Computed values

RaAs2O6 in P-31m, uniaxial [1-100] strain of +1.6% by HSE06 => unit-cell edge length a 4.956 angstrom, c lattice constant 6.013 angstrom, mass per unit volume 6.196 g/cc, average nearest-neighbour interatomic distance 1.939 angstrom, shortest Ra nearest-neighbour distance 2.750 angstrom, maximum distance from Ra to its first-shell neighbors 2.757 angstrom
V2Ta2C3 in R3m by r2SCAN => unit-cell edge length a 3.022 angstrom, c lattice constant 29.53 angstrom, mass per unit volume 10.66 g/cc, average nearest-neighbour interatomic distance 2.098 angstrom